DFT results

DFT (PBEsol) gives diffusion of the interstitial B along the coincidence interface of Al3Sc(111) with Ta-terminated WC-type TaN(0001) (matched at 1:4 surface cells, rotated by 0°, TaN strained by -1.6% and -1.6%) (remark: the same calculation in r2SCAN missed its lab check; an idealized interface) a migration energy along [10-1] of 1.90 eV, a migration energy along [-12-1] of 1.90 eV, a lowest-direction migration energy relative to bulk of 0.27 eV and a migration barrier in the easiest direction minus the bulk's, plus the segregation energy of -0.64 eV. r2SCAN meta-GGA predicts that the zinc–vacancy pair moving on the yttrium sublattice in cubic Y2O3 (path: the lowest for long-range travel, charge -4) (remark: the pair may not be bound; not checked against measurements) has an Em of 2.40 eV. r2SCAN meta-GGA predicts that diffusion of the interstitial N along the coincidence interface of C54 TiSi2(001) with Ti-terminated TiN(111) (matched at 7:19 surface cells, rotated by 4.2°, TiN strained by -3.1% and -3.6%, with a the shortest axis and c the longest) (remark: this method missed its lab check; an idealized interface; the host has moments that may be an artifact; not relaxed in its magnetic state; the interface was relaxed in a higher electronic state) has a migration energy along [110] of 1.92 eV, a migration activation energy in-plane, at right angles to [110] of 1.92 eV, a lowest-direction migration energy relative to bulk of 0.99 eV and a migration barrier in the easiest direction minus the bulk's, plus the segregation energy of -1.39 eV. rev-vdW-DF2 predicts that diffusion of the interstitial H in bulk Pnma NiSi (remark: the same calculation in r2SCAN missed its lab check) has a migration energy barrier of 0.25 eV. RPBE gives diffusion of the interstitial O along the coincidence interface of tetragonal MoSi2(110) with N-terminated TiN(111) (coincidence-site match of 4:9 surface cells, θ = 0.1°, TiN strain 0.9%, 0.6%) (remark: the same calculation in r2SCAN missed its lab check; an idealized interface) a migration energy along [-111] of 1.27 eV, a migration activation energy in-plane, at right angles to [-111] of 1.27 eV, a lowest-direction migration energy relative to bulk of 0.45 eV and a migration barrier in the easiest direction minus the bulk's, plus the segregation energy of -2.81 eV. r2SCAN meta-GGA gives the magnesium–vacancy pair moving on the calcium sublattice in CaF2 (space group No. 225) (path: the lowest for long-range travel, charge -2) (remark: not checked against measurements) an Em of 1.72 eV, a ΔVm (> 0 if the migration barrier rises under compression) of 12.0 Å^3, a minimum ∂Em/∂ε_biax over orientations, (001) plane, tensile strain positive of -173 meV/%, a maximum ∂Em/∂ε_biax over orientations, (001) plane, tensile strain positive of -1 meV/%, a minimum strain derivative of the migration barrier over orientations, uniaxial stress along [110] (tensile strain positive) of -81 meV/% and an upper limit over orientations of the slope of hopping barrier versus tensile strain, uniaxial loading along [110] of 81 meV/%. optB86b-vdW on r2SCAN geometries predicts that gallium diffusing by the vacancy mechanism in RuSi (space group No. 221) (substituting for Ru, as a complex with a vacant Ru site) (remark: not checked against measurements; activation energies built on it missed their lab check) has a barrier to long-range 3D migration of 3.35 eV and a peak energy of the highest impurity–vacancy exchange step, measured from the most strongly bound impurity–vacancy pair of 3.35 eV. r2SCAN meta-GGA predicts that Ag migration by the vacancy mechanism in TiTaN2 (space group I41/amd) (an ordered alloy, on N's site, paired with a vacancy of N) (remark: not checked against measurements; activation energies built on it missed their lab check) has a migration energy along [010] of 2.81 eV, an upper limit on the migration energy for diffusion in all three dimensions of 2.87 eV and a peak energy of the highest impurity–vacancy exchange step, measured from the most strongly bound impurity–vacancy pair of 1.93 eV. RPBE on r2SCAN geometries predicts that iron diffusing by the vacancy mechanism in Ti2CN (space group No. 141) (alloy with ordered site occupancy, diffusing atom at a Ti lattice site, forming a pair with a missing Ti atom) (remark: not checked against measurements; activation energies built on it missed their lab check) has a barrier to long-range 3D migration of 3.37 eV and a peak energy of the highest impurity–vacancy exchange step, measured from the most strongly bound impurity–vacancy pair of 2.03 eV. DFT (PBEsol) gives diffusion of the interstitial C along the coincidence interface of tetragonal MoSi2(110) with Ru(0001) (matched at 7:19 surface cells, rotated by 4.2°, Ru strained by 1.6% and 1.3%) (remark: the same calculation in r2SCAN missed its lab check; an idealized interface) a migration energy along [-111] of 1.53 eV, a migration activation energy in-plane, at right angles to [-111] of 1.53 eV, a lowest-direction migration energy relative to bulk of 1.13 eV and a migration barrier in the easiest direction minus the bulk's, plus the segregation energy of -2.33 eV. RPBE on r2SCAN geometries gives Cu migration by the vacancy mechanism in ScAl (space group Pm-3m) (on Sc's site, paired with a vacancy of Sc) (remark: not checked against measurements; the whole cell distorts, so it may depend on the cell's size; an upper bound; activation energies built on it missed their lab check) a barrier to long-range 3D migration of 1.50 eV and a peak energy of the highest impurity–vacancy exchange step, measured from the most strongly bound impurity–vacancy pair of 0.99 eV. optB86b-vdW on r2SCAN geometries gives In migration by the vacancy mechanism in IrO2 (space group P42/mnm) (on Ir's site, paired with a vacancy of Ir) (remark: not checked against measurements; activation energies built on it missed their lab check) a migration energy along [1-10] of 4.47 eV, an upper bound on the migration barrier within the (001) plane of 4.54 eV, an upper limit on the migration energy for diffusion in all three dimensions of 4.68 eV and a peak energy of the highest impurity–vacancy exchange step, measured from the most strongly bound impurity–vacancy pair of 2.46 eV.